At the HISS level, RhPdIn2 [#225] shows a density of states within about 0.2 eV of the Fermi level of 0.367 states/eV per atom, a mean Fermi velocity of 9.498 10⁵ m/s, a shear modulus (Hill average) of 29.70 GPa, a Young's modulus (Hill average) of 83.85 GPa, an energy relative to the P4/mmm (form 1) structure of 13.58 meV/atom and a Poisson's ratio (Hill average) of 0.412.